DFT results

## an O vacancy near the interface of ZrO2/SiO2 on Si(001), 2.7 Å into the amorphous SiO2 from interface 3, the second interface of SiO2 with ZrO2, at a site bonded to 1 Si + 1 Zr
hybrid DFT (HSE06) results
remark: one site in one model; this method missed its lab check
Fermi-contact term A$_{iso}$ for Si-29, atom of highest spin density, q = +1: -677.6 MHz

## Ir interstitial in a-Na$_2$Si$_2$O$_5$, q = -1, average of the lowest-energy sites of the cells
DFT (r2SCAN) results
remark: a learned potential made the glass
Bader effective charge of Ir, positive for electron loss: -0.72 e
total magnetisation: 0.0 μ_B

## indium gallium zinc oxide (InGaZnO$_4$) (P2/m), W substituting for In complexed with interstitial F, cation-ordered structure, In site coordinated by 6 O, average distance 2.19 Å, total magnetic moment 0 μB for q = +2 and 1 μB for q = +1, metastable configuration for q = +1
HISS results
remark: such values missed their lab check
E$_{em}$^vert (e⁻ capture, initial q = +2): 0.10 eV
vertical absorption energy for exciting an electron from the defect at charge +1 to the conduction band: 2.46 eV
E$_{em}$^vert (h⁺ capture, initial q = +1): 1.58 eV
vertical optical transition energy for hole ionization at q = +2: 3.95 eV

## B-doped InGaZnO$_4$ (R3m, 6.25% of In sites, 7.7×10²⁰ cm⁻³), layered crystal, Ga and Zn never sharing a layer, neutral dopant supercell, cell not relaxed after doping (undoped r2SCAN lattice), 3m site, no spin-orbit
DFT (r2SCAN) results
remark: not checked against measurements; another form is close in energy, and other methods may prefer it
M$_{rms}$·V$_{cell}$ for dopant scattering of electrons (q = 0.60 Å⁻¹, states 1.09 eV from E$_c$): 69 eV Å³

## In-Zn-O in the amorphous phase (In:Zn at. ratio 2:1), In atom (bonded to 5 O; 2.57 Å from the defect) at interstitial H (charge +1; as a hydroxyl; nearest metals In at 2.5 Å, In at 2.6 Å, Zn at 2.7 Å, In at 2.8 Å and Zn at 2.9 Å)
LAK on r2SCAN geometries results
remark: such values missed their lab check, which had only other elements; a learned potential made the glass
¹¹⁵In C_Q: 161 MHz

## substitutional Pd at a top-layer Sc site of the Sc-terminated ScSi(010) surface, cell axes ordered c < a < b
BEEF-vdW on rescaled rev-vdW-DF2 geometries results
remark: the same calculation in rev-vdW-DF2 missed its lab check on pure metals
reaction energy ΔE for host + Pd(s) → Pd-substituted host + Sc(s): 0.78 eV
solute segregation energy (zero at the corresponding site 4.8 Å deep, negative where this site is more stable): -0.63 eV

## cubic rocksalt (B1) AlN with indium and gadolinium substituting 12.5% and 12.5% of the cations, respectively, fully relaxed Al$_{36}$In$_6$Gd$_6$N$_{48}$ supercell, one special quasi-random structure
DFT (PBEsol) results
remark: not checked against measurements
lattice parameter a: 4.292 Å

## Si$_{28}$B$_{24}$N$_{54}$C$_8$H$_{10}$ model of amorphous SiBCN with 8 at.% hydrogen, reaction Si-N + HBr → Si-Br + H-N of one molecule with one Si-N bond, minimum encountered when sampling such bonds
r2SCAN+rVV10 results
remark: barely checked against measurements; the glass is a bond-switching model; this glass's gap and easiest reactions may be those of defects; probably about 0.2 eV too low, to judge by coupled cluster on molecules; the molecule may have easier ways to react; may be too high, as the bonds picked for it gave no value; the attacked bond doesn't fully break
TS energy (relative to the isolated molecule and bare glass): 6.82 eV

## Si-I, substitutional N impurity complexed with a substitutional Sn impurity, net magnetization 0 μB (q = +1), 1 μB (q = 0)
hybrid DFT (HSE06) results
remark: such energies were too low in their lab check
E$_{em}$^vert (e⁻ capture, initial q = +1): 0.33 eV
vertical absorption energy for exciting an electron from the defect at charge 0 to the conduction band: 0.78 eV
E$_{em}$^vert (h⁺ capture, initial q = 0): 0.37 eV
vertical optical transition energy for hole ionization at q = +1: 0.81 eV

## reaction AlH2(N(CH3)3)* → AlH(N(CH3)3)* + H* on Al/Cu-terminated θ-CuAl2(101)
harmonic transition-state theory on rev-vdW-DF2 results
remark: this method missed its lab check on barriers
decadic logarithm of the forward rate coefficient in s⁻¹ at 200 °C: 11.5
decadic logarithm of the forward rate coefficient in s⁻¹ at 300 °C: 11.8
decadic logarithm of the forward rate coefficient in s⁻¹ at 400 °C: 12.0
300 °C reverse rate constant per site at unit coverages, log10(k/s⁻¹): 10.0

## bcc Nb, interstitial He, most stable configuration on the diffusion path
DFT (r2SCAN) results
remark: the same calculation in PBEsol missed its lab check
Ω$_{rel}$: 6.8 Å^3

## cadmium telluride (CdTe) (F$\bar{4}$3m), Sn substituting for Cd at the Te core of a 30° Shockley partial, b = 1/6⟨112⟩, ξ ∥ ⟨110⟩, slip plane (111), lowest-energy core configuration found, one defect every 18.5 Å along the line
DFT (r2SCAN) results
d$_{NN}$(Sn) at the dislocation core, q = +2: 2.77 Å
Löwdin atomic charge of Sn at the dislocation core (defect charge state +2): 0.42 e
separation between the most favourable binding site and the centre of the dislocation core in charge state +2: 0.8 Å
excess Voronoi volume of its most stable site in the clean dislocation core, for charge state +2: -3.2 %

## hydroxylated α-cristobalite SiO$_2$(101) (single silanols, 4.9 OH/nm²), reaction O-Si(SiCl3)Cl2* + N2H4 → O-Si(SiCl3)Cl(NHNH2)* + HCl (co-reactant's ligand exchange; following O-H* + Si2Cl6 → O-Si(SiCl3)Cl2* + HCl; the grafted Si is bonded to one O of the surface; SiCl3 = trichlorosilyl), computational cell spanning 1.63 nm^2
r2SCAN+rVV10 results
remark: the saddle covers only part of the step
calculated thin-slab band gap with surface states for the activated complex: 4.49 eV

## the third intermediate in the aqueous cleavage of the Si-O bond of Si(OSiH3)3-OSiH3 (a cluster model of SiO2) by two HF, 3 further explicit waters, etchant at 1 mol/L, its parts already together, associative path; at this point: adduct
ωB97M-V/SMD//B3LYP-D4 results
bond order (Wiberg) of the Si–O linkage to the departing fragment: 0.31
q$_{IAO}$(central Si): 1.92 e
intrinsic atomic orbital (IAO) charge of the departing oxygen: -0.84 e
WBI(Si–F, new bond): 0.52

## reaction Si$_3$H$_8$* → SiH$_3$SiH$_2$* + SiH$_3$* on Si-terminated NiSi$_2$(111) whose surface already holds 7.8 CO per nm², periodic surface cell of 1.15 square nanometres
harmonic transition-state theory on optB88-vdW//rev-vdW-DF2 results
remark: the same calculation in rev-vdW-DF2 missed its lab check on clean surfaces' barriers; the layer has a lower arrangement that the search missed; counts from the reactant's rearranged layer; the top may be too high, as its layer is in a higher form than the reactant's; the layer is metastable; only an estimate, as no saddle converged
log10(s$_r$) at 300 °C, with s$_r$ the reactive sticking coefficient without blocking by the layer: -13.0

## Ar segregated at the Σ5 (210)[001] symmetric tilt grain boundary in bcc Mo, 1 solute atom per 0.89 nm²
DFT (r2SCAN) results
remark: this method missed its lab check
segregation energy at the most stable site, relative to a substitutional site in bulk Mo (negative = favorable segregation): -2.25 eV

## 4H-SiC (space group P6₃mc) in which V replaces 2.78% of the Si atoms (1.3×10²¹ cm⁻³), periodic supercell, dopant charge state q = 0, k site next to 4 C, undoped r2SCAN cell parameters, site point group C$_s$, SOC not included
DFT (r2SCAN) results
remark: not checked against measurements; another form is close in energy, and other methods may prefer it
VBM energy of the doped crystal relative to the pristine VBM, after alignment at the host cores: -0.084 eV
retained spectral weight at the valence band maximum (VBM): 92 %
V character at the top of the valence band: 1.3 %
VBM spin splitting (minority − majority): 0.005 eV
energy shift of the bottom of the conduction band on doping, with the cores of the host atoms lined up: -0.030 eV
conduction-band-edge spectral weight after doping: 75 %

## a Si dangling bond (backed by three Si) near the interface of HfO2 on Si(001), 0.7 Å into the Si from interface 2, the lower (001) face of Si against HfO2, total charge 0, reaction: Si-H + H′2 → Si-H′ + HH′
DFT (r2SCAN) results
remark: one path at one site in one model; the same calculation in HSE06 missed its lab check
forward activation energy: 1.80 eV
reverse activation energy: 1.45 eV
ΔE$_{rxn}$: 0.35 eV

## beta-Ga$_2$O$_3$ (C2/m) containing 1.6×10²¹ tantalum atoms per cubic centimeter in place of 4.17% of its gallium atoms, dopants: neutral and periodic, site neighbors: 6 O, lattice: undoped r2SCAN, site symmetry: m, SOC: off
LAK on r2SCAN geometries results
remark: not checked against measurements
tantalum character of the conduction band edge: 21 %
minority-minus-majority spin splitting of the conduction band minimum (CBM): 0.141 eV

## cobalt silicide (Co$_2$Si) (Pnma), randomly distributed substitutional Si on Co sites, 3.1 per 100 lattice sites, i.e. 5% of the Co sublattice, ferromagnetic initialization
r2SCAN on PBEsol geometries results
remark: any ferromagnetism of this host is weak, and may not be real; this functional tends to overestimate metals' moments
mean absolute value of the on-site magnetic moments m$_i$: 0.45 μ_B
largest absolute magnetic moment on any atom: 1.27 μ_B

## MoBr adsorbed on tetragonal MoSi$_2$(110) with mixed Mo/Si termination
rev-vdW-DF2 results
shortest Mo–Si bond length between adsorbate and surface: 2.35 Å
shortest bond from adsorbate Mo to surface Mo: 2.40 Å
intramolecular Mo–Br bond length of the adsorbed species: 2.44 Å

## the reaction Ru(acac)2(CO)2* + H* → Ru(acac)(CO)2* + Hacac* on Al/Ru-terminated RuAl(110), Hacac: acetylacetone (enol), acac: acetylacetonate
rev-vdW-DF2 results
remark: this method puts whole depositions too far uphill
reaction energy with each species adsorbed separately: -0.82 eV

## monoclinic HfO2 (P21/c), Ba on Hf's site next to Ta on Hf's site, net spin 0 μB at charge +1 and 1 μB at charge 0
DD-r2SCAN results
remark: one charge is never the lowest (negative U)
configuration coordinate displacement ΔQ for the +1/0 transition: 4.47 amu^½ Å
maximum ionic displacement between the +1 and 0 charge states: 0.42 Å

## Al-Ti compound Al$_3$Ti (I4/mmm), free-standing wire, 1.58 nm across and running along [100],, D0₂₂ structure, 48 atoms per repeat, Al$_{36}$Ti$_{12}$
PBEsol on rescaled r2SCAN geometries results
remark: not checked against measurements
energy ΔE above the bulk crystalline phase (T = 0 K): 0.538 eV atom⁻¹
excess energy per unit nominal surface area at 0 K: 2.18 J m⁻²